First-principles data

a-In–Ga–Zn–O with cation ratio In:Ga:Zn = 3:1:1, O atom (bonded to 3 In and 1 Zn; 3.87 Å from the defect) at an O vacancy (charge 0; the missing O was bonded to 2 In and 2 Zn; nearest metals In at 1.6 Å, In at 1.8 Å, Zn at 2.3 Å, Zn at 2.5 Å and Zn at 3.2 Å)
functional: r2SCAN
remark: such values missed their lab check; a learned potential made the glass; includes a lasting rearrangement of the glass
electric quadrupole coupling constant C_Q of the O-17 nucleus: 1.78 MHz
EFG asymmetry parameter η: 0.06

pristine rhodium (111) substrate, C atom (bonded to 3 H, and to 3 Rh of the surface) of intact adsorbed CH3, adsorbed at a surface density of 1.01 × 10¹⁴ per cm²
functional: RPBE ΔSCF on r2SCAN+rVV10 geometries
remark: not checked against measurements
work-function-corrected C 1s binding energy shift vs. C with 4 bonded H neighbours in CH4 vapour (Φ of the adsorbate-free surface added): -1.77 eV

h-BN in P63/mmc, B on N's site next to B on N's site, at the measured lattice, charge -1, spin 1/2, about Cs symmetry, nucleus: B with 3 N at 1.45 to 1.47 Å, 3.1 Å from the atom with the most spin, mean of 2 alike
functional: HSE06
nuclear quadrupole coupling constant of ¹¹B: 3.63 MHz
EFG asymmetry parameter η: 0.10
atomic spin population (Voronoi partitioning): 0.013 electrons
p-orbital spin population in the atom's PAW sphere: 0.009 electrons

vitreous GeSe2, reaction Se-Se + HBr → Se-Br + H-Se of one molecule with one Se-Se bond, at one typical 2.34 Å bond, attacked Se bonded to 1 Se and 1 Ge, leaving Se bonded to 1 Se and 1 Ge at 102° to the bond
functional: PBE0-D3(BJ) on r2SCAN+rVV10 geometries
remark: a learned potential made the glass; the attacked bond doesn't fully break
calculated Γ-point electronic gap of the cell in the reaction's final state: 1.93 eV